| Compound | Space group | System | Theory | Remark | Result |
|---|---|---|---|---|---|
| NiTeS₂ | R3̄m | - | MACE-MPA-0 (machine-learned potential) | - | bulk modulus 65 GPa |
| Cd₄Hg₂SeTe₅ | P3m1 | V_Te⁰ (site 1 of 5), 36-atom cell, from the pure elements | HSE06 | - | defect formation energy 1.5 eV |
| La₂Pd₅Ge₂ | P4/mmm | - | AM05 | - | density of states within about 0.4 eV of the Fermi level 0.474 states/eV per atom |
| TiNiAl₅ | R3m | Hf_Ti, 1 in 4 | r²SCAN+SOC | - | substitution energy 0.3 eV |
| V8Mo | I4/mmm | (101) surface, 8.5 Å film | PBEsol | - | density of states within about 0.2 eV of the Fermi level 1.434 states/eV per atom |
| CaIn₃ | P6₃/mmc | - | OFR2 | - | density of states within about 0.4 eV of the Fermi level 0.510 states/eV per atom |
| TiTa2Ru5Al2 | P4/mmm | (101) surface, 12.1 Å film | rev-vdW-DF2 | doubtful: it includes the strain energy of another functional's geometry | surface energy 3.2 J/m2 |
| Ti₄In | - | thin (010)-oriented layer, about 8 Å thick ({001} on the underlying tetragonal axes) | HSE06 | doubtful: the cells may be in different spin or electronic states, so their differences needn't come from the stated change | density of states within about 0.2 eV of the Fermi level 1.099 states/eV per atom |
| Mo₂CoNi | P4/mmm | V_Co⁰, 32-atom cell | r²SCAN+rVV10 | - | density of states within about 0.4 eV of the Fermi level 0.763 states/eV per atom; spin polarisation near the Fermi level 11.94 %; net spin moment of the cell 5.505 μB; largest spin moment on one atom 1.458 μB |
| Rb2K4SbBi | P-6m2 | - | HSE06 | - | energy of formation -0.4 eV/atom |
| MnSnSe₄ | P2/m | two-dimensional (2D) nanosheet, 1 layer | r²SCAN+rVV10 | - | mean distance to the nearest neighbour 2.545 Å; height between the outermost atoms 3.042 Å; lattice constant a 3.696 Å; lattice constant b 6.408 Å |
| Ag₂HgSnS₂Se₂ | C2 | Te_Se, 1 in 8 | HSE06 | doubtful: it includes the strain energy of another functional's geometry | substitution energy 0.3 eV |
| Ti₄Pd₂Si₃Ge | Amm2 | - | r²SCAN+SOC | - | energy of formation -0.8 eV/atom |
| CaMg₃F₈ | Immm | - | HSE06 | - | shear modulus (Hill average) 39.94 GPa; Young's modulus (Hill average) 104.2 GPa; energy of mixing from MgF2 and CaF2 in the P42/mnm structure 32.20 meV/atom; Poisson's ratio (Hill average) 0.304; longitudinal speed of sound in a polycrystal 6.871 km/s; transverse speed of sound in a polycrystal 3.646 km/s |
| MoCo₂ | P6₃/mmc | - | EAM (force field) | - | bulk modulus 174 GPa |
| Sc₄InAl | P6̄m2 | (112̄0) slab, 4.9 Å film | HSE06 | - | work function 3.6 eV |